DFT results

Hf2CuC (space group P63/mmc) was studied in r²SCAN, where its volume equals 15 A^3/atom.
rock-salt BaTe (space group Fm-3m) was studied in r2SCAN+rVV10, where its theoretical density equals 5.08 g/cm^3 and its cohesive energy equals 4.46 eV atom⁻¹. Measurements on it find a density of 5.13 g/cm³ (298 K) and a cohesive energy of 707 kJ/mol (heats of formation).
Within r²SCAN, orthorhombic lithium carbide (space group Cmce) is found to have a rigidity modulus of 29 GPa and a modulus of elasticity of 71 GPa.
Within HSE, orthorhombic Si₉O₁₇ (space group Immm) is found to have a calculated band-gap energy of 6.9 eV.
TaO(AsO4) (space group C2/c) was studied in HSE, where its calculated Eg^dir equals 5.35 eV.
A (112) slab of tetragonal Zn₂BPN₄ (space group I-4) was studied in r²SCAN (remark: may be polar), where its surface energy γ equals 2.3 J/m^2.
Cd replacing In in tetragonal strontium indium sulfide (space group I422) was studied in the study of a defect (r2SCAN+rVV10, along one configuration coordinate), where its room-temperature spectral width of the acceptor emission equals 0.43 eV and its HR factor of the defect equals 31.8.
Within r2SCAN+rVV10, trigonal GdW₃N₇₂ (space group P3) is found to have a rigidity modulus of 5 GPa and a modulus of elasticity of 13 GPa.
Within r²SCAN, a (10-1) slab of monoclinic Sn₄RhY₄ (space group C2/m) is found to have a vacuum work function of 3.4 eV.
trigonal Al₄HfC₄ (space group P-3m1) (temperature: 300) was studied in Boltzmann equation in PET-MAD, on a structure that the potential relaxed and DFT didn't, where its mean ratio of phonon linewidth to phonon frequency at 300 K from the Boltzmann equation with MLIP force constants equals 0.79 %, its off-diagonal share of the lattice thermal conductivity at 300 K in an MLIP-based BTE calculation equals 0.76 %, its τ_4ph⁻¹/τ_tot⁻¹ for heat-carrying phonons at T = 300 K (machine-learned potential, Boltzmann equation) equals 2.8 % and its phonon mean-free-path at a normalised accumulated thermal conductivity of 0.5 at 300 K (Peierls–Boltzmann equation, ML interatomic potential) equals 42.4 nm.
Within r2SCAN+U+rVV10, tetragonal Cu₂GdKO₄ (space group P4/mmm) is found to have a calculated band-gap energy of 0.9 eV.
CaMg7Ni2O10 (space group C2/m) was studied in r²SCAN, where its volume equals 10 A^3/atom.
Within HSE, orthorhombic TiLiSiO₄ (space group Pnma) (species: Li) is found to have an energy required to release solid lithium of 1.59 eV per Li atom and a mass of lithium liberated in step 1 relative to initial sample mass of 1.7 %.
Within r2SCANh, triclinic BeMg₁₁Si₁₂As₂₄ (space group P1) is found to have a theoretical density of 3.65 g/cm^3 and a signed distance to the hull of all other phases (positive above) of 12 meV/atom.
cubic IrBiSe (space group P2₁3) was studied in r²SCAN, where its magnetization M equals 0.0 μB per atom.
HgGaS2Cl (space group I-4) was studied in G0W0@r2SCAN, where its calculated G₀W₀ gap equals 2.83 eV.
A (100) slab of tetragonal Ir₄Fe₂MgSc (space group P4/mmm) was studied in r²SCAN, where its surface energy γ equals 2.2 J/m^2.
Within r²SCAN, trigonal Al₂Mn₃Te₆ (space group P-31c) (remark: the magnetic order is undecided) is found to have a magnetization M of 1.2 μB per atom.
tetragonal Mn₄Cs₂Se₅ (space group I4/m) was studied in HSE, where its calculated band-gap energy equals 3.3 eV.
body-centered cubic tantalum was studied in r²SCAN, where its theoretical density equals 16.65 g/cm^3, its cohesive energy equals 7.96 eV atom⁻¹ and its density of states at the Fermi level equals 1.226 per eV per atom. Measurements on it find a density of 16.6 g/cm³ (cubic) and a cohesive energy of 8.089 eV per atom (sublimation energy).
orthorhombic SnIrMg (space group Fddd) was studied in r²SCAN, where its theoretical density equals 9.77 g/cm^3, its cohesive energy equals 4.39 eV atom⁻¹ and its density of states at the Fermi level equals 0.292 per eV per atom.
Within r2SCAN+rVV10, KInGe4Se6S4 (space group C2221) is found to have a magnetization M of 0.0 μB per atom.
Within r²SCAN, trigonal SnRu₃Mn₂ (space group P-3m1) is found to have a theoretical density of 10.16 g/cm^3, a signed distance to the hull of all other phases (positive above) of 33 meV/atom, a cohesive energy of 4.92 eV atom⁻¹ and a density of states at the Fermi level of 0.70 per eV per atom.
trigonal Zr₃Mg₂CaN₆ (space group P-3m1) was studied in r²SCAN, where its theoretical density equals 5.12 g/cm^3, its signed distance to the hull of all other phases (positive above) equals 15 meV/atom and its cohesive energy equals 5.92 eV atom⁻¹.